compound; space group; method; net magnetic moment μ [μB per atom]
CaAuN; F-43m; r2SCAN; 0.00
LuTaO4; I41/a; r2SCAN; 0.00
Sr2OsH6; Fm-3m; r2SCAN+D3; 0.00
LiPd3Sn2; P6/mmm; r2SCAN; 0.00